ωB97M-V/SMD//B3LYP-D4 with 12 explicit outer waters and a learned potential's vibrations run on aqueous conversion of [Ba(C2H5O7P2)(H2O)6]⁻ (tricapped trigonal prismatic, singlet, ligand bound by 3 phosphoryl O, protonated at alcohol O and phosphoryl O) to [Ba(C2H5O7P2)(H2O)4]⁻ (pentagonal bipyramidal, singlet, ligand bound by 3 phosphoryl O, protonated at alcohol O and phosphoryl O), balanced by liquid water; ligand, in any protonation state: 1-hydroxyethane-1,1-diphosphonate (remark: not checked against measurements; unsure by about 10 kJ/mol) finished: standard Gibbs energy difference (products − reactants) at 25 °C = 15.0 kJ mol⁻¹
PBE0-D3(BJ) on r2SCAN+rVV10 geometries run on amorphous HfAl2O5 network, reaction Hf-O + NH3 → Hf-NH2 + H-O of one molecule with one Hf-O bond, single representative site, r(Hf–O) = 2.07 Å, 7 O on the attacked Hf, 1 Al + 2 Hf on the leaving O, angles to the bond 109°/114° (remark: a learned potential made the glass; the molecule splits at another bond first; the attacked bond doesn't fully break) finished: calculated Γ-point electronic gap of the cell in the reaction's final state = 6.22 eV
LAK on r2SCAN geometries run on amorphous In-Zn oxide (In:Zn = 1:2), In atom (bonded to 5 O; 3.26 Å from the defect) at an O vacancy (charge 0; the missing O was bonded to 1 In and 3 Zn; nearest metals Zn at 1.6 Å, In at 1.6 Å, Zn at 2.2 Å, Zn at 2.8 Å and In at 3.3 Å) (remark: such values missed their lab check, which had only other elements; a learned potential made the glass; it may ionize in a larger cell; the sign means little, as η is near 1) finished: ¹¹⁵In nuclear quadrupole coupling constant (C_Q) = -262 MHz
LDA on r2SCAN+rVV10 geometries run on free-standing α-Al2O3(01-12) slab (corundum, R-3c) with 8 cation layers, 1 lanthanum in place of aluminum per 97 Å² cell, second cation layer, clean surfaces, 2×2, Miller indices from a 4.8×4.8×13.0 Å cell (remark: the same calculation in r2SCAN+rVV10 missed its lab check) finished: La segregation energy with respect to the middle of the slab (negative values favour segregation) = -1.009 eV per La
binary-encounter-Bethe (BEB) theory on G0W0 levels//ωB97X-D3(BJ) run on gaseous Hdmpd, name: 2,4-dimethyl-1,3-pentadiene (remark: not checked against measurements) finished: electron-impact total ionization cross section (TICS) at 10 eV = 0.270 Å², electron-impact total ionization cross section (TICS) at 12 eV = 0.931 Å², electron-impact total ionization cross section (TICS) at 15 eV = 2.69 Å², electron-impact total ionization cross section (TICS) at 20 eV = 7.03 Å², electron-impact total ionization cross section (TICS) at 30 eV = 13.3 Å², electron-impact total ionization cross section (TICS) at 50 eV = 18.3 Å²
harmonic transition-state theory on rev-vdW-DF2 run on reaction HfCp2Cl2* → HfCp2Cl* + Cl* on Si-terminated HfSi(210) (axes b < c < a) (remark: this method missed its lab check on barriers) finished: log10 of the forward rate coefficient in s⁻¹ at 200 °C = 11.4, log10 of the forward rate coefficient in s⁻¹ at 300 °C = 11.5, log10 of the forward rate coefficient in s⁻¹ at 400 °C = 11.6, log10 of the reverse reaction rate per site in s⁻¹ at unit coverages and 300 °C = 10.9, log10 of the fraction of gas-phase collisions with the surface that lead to reaction at 300 °C = 0.0
r²SCAN run on titanium disilicide in Cmcm, No. 63, rearranged defect that replaces one Ti with B (remark: not checked against measurements) finished: relative formation energy of B (most stable site = 0) under extreme Ti-rich conditions, at which a native defect forms at no energy cost = 4.25 eV, relative formation energy of B (most stable site = 0) under extreme Si-rich conditions, at which a native defect forms at no energy cost = 0.60 eV, E_f − E_f,min for B sites at mid-range chemical potentials = 2.43 eV
PBEsol run on Rh(111) (clean), band of the skeletal bend at C bonded to Ni and O (mixed with the skeletal bend at Ni bonded to three C and three Rh; 2 modes per cell) at the reacting site after the step Ni(CO)4 → Ni(CO)3* + CO*, 1.0 nm² surface cell (remark: not checked against measurements; the product may have lower forms) finished: infrared intensity per cell for polarization perpendicular to the surface = 0.2 km/mol
optB86b-vdW run on interlayer sliding transition AbC AbC → AbC BcA in parallel bilayer MgBr2, bottom-up stacking notation, uppercase anions (remark: not checked against measurements) finished: lattice const. (fixed to the 1L value) = 3.826 angstrom
HSE06 on r2SCAN geometries run on amorphous Ga-Zn mixed oxide with a molar Ga-to-Zn ratio of 1:1, Ga atom (bonded to 4 O; 3.52 Å from the defect) at an O vacancy with one H 2.5 Å away (charge -1; as H on metal; the missing O was bonded to 1 Ga and 2 Zn; the metals nearest to the vacant site are Ga at 1.6 Å, Zn at 1.7 Å, Zn at 2.2 Å, Ga at 2.9 Å and Ga at 3.3 Å) (remark: such values missed their lab check; a learned potential made the glass; metals trap two of the electrons) finished: ⁷¹Ga NMR quadrupolar coupling parameter C_Q = 14.2 MHz
RPBE//rev-vdW-DF2 run on adsorbed Si2Cl6 on tetragonal MoSi2(112) (Si termination, 4.8 Br/nm² preadsorbed), supercell area of 1.24 nm² (remark: the same calculation in rev-vdW-DF2 missed its lab check on clean surfaces) finished: binding energy to the surface (negative if bound) = 0.22 eV, shift in adsorption energy vs. the clean surface (positive if weaker) = -0.16 eV
ωB97M-V//ωB97X-D3(BJ) run on removal of NiPr2 from gaseous SbH2(NiPr2) to leave SbH2 (remark: not checked against measurements) finished: bond dissociation energy at 0 K = 1.96 eV